Compound, Symmetry, System, Method, Remark, Result
elementary step CCN* → C2* + N* at the Al/Ni-terminated (110) surface of NiAl, -, -, harmonic transition-state theory on optB88-vdW//rev-vdW-DF2, the same calculation in rev-vdW-DF2 missed its lab check on barriers, "log10 of the forward rate constant in s⁻¹ at 200 °C -8.2; log10 of the forward rate constant in s⁻¹ at 300 °C -4.7; log10 of the forward rate constant in s⁻¹ at 400 °C -2.2; log10 of the reverse rate coefficient in s⁻¹ per surface site at 300 °C, for unit coverages of the reacting species -6.6"
"isolated Sb adatom on the clean (010) surface of NiSi (space group Pnma, shortest axis b)", -, including any reaction with the surface, r2SCAN+rVV10, "this method missed its lab check; may include a change of the surface itself; it reacts with the surface, and a lower structure may well be missing; the thin slab distorts; the surface is metastable, as it has a lower form", energy required to remove the adatom from the surface to vacuum as a free atom 3.83 eV
solid C6H16F4N2Si (SMILES C[N+]1(C)CC[N+](C)(C)[Si-2]1(F)(F)(F)F), -, "molecular crystal, space group P21, 2 formula units per primitive cell", rev-vdW-DF2, this method missed its lab check on differences between like compounds; this functional's sublimation energies depend on the pseudopotentials, energy of sublimation in the static-lattice approximation 129.1 kJ/mol; subl. enthalpy (298 K) 122.5 kJ/mol; cohesive energy of the crystal relative to unrelaxed molecules 142.3 kJ/mol; energy of the gas-phase optimised molecule relative to the isolated molecule in its crystal conformation -13.2 kJ/mol
"amorphous mixed oxide of indium, gallium and zinc in the atomic proportions 1:1:4", -, "Zn atom (bonded to 4 O; 2.73 Å from the defect) at interstitial H (charge +1; as a hydroxyl; nearest metals Zn at 2.4 Å, Ga at 2.5 Å, Zn at 2.7 Å, Zn at 2.7 Å and Zn at 2.7 Å)", DFT-r2SCAN, "not checked against measurements; a learned potential made the glass; includes a lasting rearrangement of the glass; without the cell's charged background, about 0.2 eV higher per unit of positive charge; with the core hole its sign may differ", "Zn 1s binding energy shift without final-state effects, relative to the Zn average in the defect-free film 0.45 eV; Zn 1s BE shift (initial state only, same atom, defective minus pristine) 0.04 eV"
α-cristobalite SiO2(101) surface with a single-silanol density of 4.9 nm⁻², -, "reaction O-SiMe3* + ZrCp(NMe2)3 → O-Zr(C5H5)(NMe2)2* + SiMe3(NMe2) (inhibitor's displacement; following O-H* + SiMe3(NMe2) → O-SiMe3* + HNMe2; the grafted Si is bonded to one O of the surface), 1.63 nm² cell", rev-vdW-DF2//r2SCAN+rVV10, not checked against measurements, "binding energy before reaction (negative if bound) -1.04 eV; E(separated products) − E(separated reactants) -0.63 eV; reaction energy at the most stable site found, from separated reactants to separated products -0.75 eV; energy of reaction from isolated reactants to adsorbed products, before any product desorbs 0.45 eV"
"OH-terminated m-HfO2(-111) (terminal OH: 2.3 nm⁻², bridging OH: 2.3 nm⁻²)", -, surface O atom (bonded to 3 Hf; 1.2 Å below the surface's top heavy atom; one of 3 alike), r2SCAN on r2SCAN+rVV10 geometries, -, O Bader charge (ground state) -1.32 e; q_Bader(O) with the core hole (hole charge included) -0.79 e
"O2 adsorbed on fluorinated bixbyite In2O3(111), with 3.4 bridging F per nm²", -, "coverage 0.56 per nm², intact", HSE06-D3//r2SCAN+rVV10, not checked against measurements, Ead (negative values indicate attraction to the surface) -0.16 eV
wurtzite GaN with B on 8.33% of the cation sites, -, "stress-free, one quasi-random Ga44B4N48 cell, single domain", DFT-HSE06, not checked against measurements, C11 388 GPa; C12 138 GPa; C13 102 GPa; C33 416 GPa; C44 107 GPa
bare tungsten(110), -, "reaction [CH3O3S]* + MoCl5 → Cl* + [CH3O3S]MoCl4* at a full inhibitor layer of methanesulfonic acid (bound by MeSO3H → CH3SO3* + ½ H2; 6.1 per nm²), less one molecule per cell,, 1.48 nm² cell, gas at 10 Pa", transition-state theory on optB88-vdW//r2SCAN+rVV10, "not checked against measurements; the product can fall back, so it assumes a further step that takes 1 s; the reference layer relaxed to a lower form; with estimated vibrations", "log10 of the site-normalized net reaction rate in s⁻¹ at 250 °C, with competing channels neglected -15.8; log10 of the site-normalized net reaction rate in s⁻¹ at 400 °C, with competing channels neglected -12.1; log10 of the site-normalized net reaction rate in s⁻¹ at 550 °C, with competing channels neglected -11.7"
gas-phase dissociative ionization e⁻ + SiH2Me2 → SiH2Me⁺ + CH3 + 2 e⁻, -, -, PBE0-D3(BJ)//ωB97X-D3(BJ), not checked against measurements, 0 K thermochemical limit for the reaction 11.12 eV
Pd2Al3, "P-3m1, trigonal", "Pd_Al, site of multiplicity 2 and symmetry 3m.", RPBE + dilute-defect thermodynamics with r2SCAN vibrations, not checked against measurements, log₁₀ of the thermal-equilibrium defect concentration per lattice site at 400 °C at exact stoichiometry -14.5; log10 of the equilibrium defect concentration per lattice site at 400 °C with 0.2 at.% excess Al -15.4; log10 of the equilibrium defect concentration per lattice site at 400 °C with 0.2 at.% excess Pd -13.3
the reaction Ta(CH3C(CH2)(CH3)N)(N(CH3)2)3* → Ta(N(CH3)2)3* + CH3C(CH2)(CH3)N* on Al-terminated Al3Ta(110), -, -, rev-vdW-DF2, -, "breaking Ta-N bond distance at the TS 3.13 Å; rigid-slab imaginary frequency at the first-order saddle point, given as a positive number 85 1/cm; net charge on the adsorbate at the saddle point (Bader partitioning) -2.92 e; ZPVE correction to the forward barrier height -0.08 eV"
fcc-Rh(111)/hcp-Ru(0001)/fcc-Rh(111) with a 4-atomic-layer Ru film, -, "listed from the bottom up, strained by up to 0.4%, close-packed rows parallel, the two leads twinned", LAK + Landauer transport, the same calculation in r2SCAN missed its lab check on sharp joins of pure metals; an idealized interface, specific resistance (resistance × area) 0.491 fΩ m²; average reflection probability R 52.2 %; Landauer conductance per unit area 1.064 ×10¹⁵ S/m²
CH3CH(OH)CH2NCH2* on the Ni-terminated δ-Ni2Si(100) surface (axes b < a < c), -, -, rev-vdW-DF2, -, change in zero-point vibrational energy (ZPVE) upon adsorption 0.05 eV; q_Bader(ads) 0.00 e; adsorption-induced work function shift Δφ for a surface area of 1.05 nm² per adsorbate -1.45 eV; ω_max of the adsorbate (harmonic) 3457 1/cm
gaseous CHF2CHF, -, "name: 1,2,2-trifluoroethyl radical", ωB97M-V//ωB97X-D3(BJ), -, adiabatic ionisation energy 9.17 eV
third intermediate in the aqueous cleavage of the Hf-O bond of Hf(OH)3-OTi(OH)3 (a cluster model of doped or mixed HfO2) by HF2⁻, -, "3 further explicit waters, etchant at 1 mol/L, a path on which the metal first binds the new group; at this point: with the bond whole and a new group other than water on the metal", ωB97M-V/SMD//B3LYP-D4, -, WBI of the Hf–O bond to the leaving group 0.37; IAO charge on the central Hf atom 1.76 e; net atomic charge of the leaving O from IAO population analysis -0.81 e